Simulation summary

1. HfRuGe₂ (space group Pbam), Sb at infinite dilution: DFT (PBEsol) ΔH_sol(Sb on Ge site) 0.46 eV, solution energy of Sb on the Ge site at saturation 0.57 eV, relaxation volume of Sb on the Ge site 6.0 Å³
2. Hf3Ge2 (space group P4/mbm), dilute Sb solute: DFT (r2SCAN) ΔH_sol(Sb on Ge site) -0.40 eV, solution energy of Sb on the Ge site at saturation 0.34 eV, relaxation volume of Sb on the Ge site 7.9 Å³, Sb–vacancy binding energy for Sb on the Ge site 0.45 eV